Calculations on MnRh2Sn (I4/mmm, No. 139) with revTPSS yield a magnetic moment per atom of 0.00 μ_B/atom. Experimentally, MnRh2Sn (Heusler, Fm-3m) has a saturation moment per atom of 0.775 μB (5 K).
Calculations on chromium gallium carbide (Cr2GaC) (C2/m, No. 12) with OFR2 yield a magnetic moment per atom of 0.90 μ_B/atom.
Calculations on VAu (P4/nmm) (on the lattice of TiAu) with PBEsol+SOC yield a magnetic moment per atom of 0.32 μ_B/atom.
With HSE03, we obtain for SmNi2P2 (Fmmm, No. 69) a magnetic moment per atom of 0.00 μ_B/atom.
Calculations on MgCdVO4 (Cm, No. 8) with GGA-PBEsol yield a magnetic moment per atom of 0.14 μ_B/atom.
With WC, we obtain for WMn2Pt (P4/mmm, No. 123) (+1.6% strain applied along the [110] axis) a magnetic moment per atom of 0.52 μ_B/atom.
Calculations on LaMn2Ga2 (I4/mmm) with HSE (remark: not the ground state) yield a magnetic moment per atom of 1.72 μ_B/atom.
With WC, we obtain for MnRu2As (Fm-3m) a magnetic moment per atom of 0.98 μ_B/atom.
With HSE06+D3(BJ), we obtain for VHgBr4 (C2/m, No. 12) (remark: not the ground state) a magnetic moment per atom of 0.50 μ_B/atom.
With GGA-PBEsol, we obtain for CoNiAgIr (Pmm2, No. 25) (+0.5% strain applied along the [010] axis) a magnetic moment per atom of 0.65 μ_B/atom.
Calculations on gadolinium scandium oxide (GdScO3) (Pnma, No. 62) (+3% strain applied along the [100] axis) with LDA+U yield a magnetic moment per atom of 1.40 μ_B/atom.
With optB88-vdW, we obtain for Ba2LaRuO6 (R-3, No. 148) (remark: not the ground state) a magnetic moment per atom of 0.30 μ_B/atom.
Calculations on EuMnCoP2 (I-4m2) with r²SCAN (remark: doubtful: it relaxed to a cell whose proportions differ from the given one's by over 8%) yield a magnetic moment per atom of 1.78 μ_B/atom.
Calculations on LaMn2Sb2 (P-3m1, No. 164) with r²SCAN yield a magnetic moment per atom of 0.00 μ_B/atom.
With r²SCAN, we obtain for In2Ga2TiN5 (R3m) a magnetic moment per atom of 0.08 μ_B/atom.
Calculations on Fe3CoMn2 (P4/mmm, No. 123) (at 10 GPa) with GGA-PBEsol (remark: doubtful) yield a magnetic moment per atom of 0.40 μ_B/atom.
With r²SCAN, we obtain for TiTa2V3N6 (P3m1, No. 156) (cell parameters taken from TiTa2Nb3N6) a magnetic moment per atom of 0.08 μ_B/atom.
With HSE, we obtain for Ta6Cr2MoCo3 (Immm) a magnetic moment per atom of 0.30 μ_B/atom.
Calculations on VSCl (C2/m) with rVV10 yield a magnetic moment per atom of 0.15 μ_B/atom.
With HSE, we obtain for PdNi4 (I4/m) (remark: doubtful: it relaxed to a cell whose proportions differ from the given one's by over 8%) a magnetic moment per atom of 0.73 μ_B/atom.
Calculations on SrCr2C2 (I4/mmm) (-1% biaxial strain in the (001) plane) with vdW-DF-cx yield a magnetic moment per atom of 0.16 μ_B/atom.
With SOGGA, we obtain for Fe5S4 (I4/m) a magnetic moment per atom of 0.48 μ_B/atom.
Calculations on Co4NiAu (P4/mmm, No. 123) with LDA (VWN) yield a magnetic moment per atom of 1.17 μ_B/atom.
Calculations on B19 TiAu martensite (+1.5% (001) biaxial strain) with MS-PBEl yield a magnetic moment per atom of 0.57 μ_B/atom.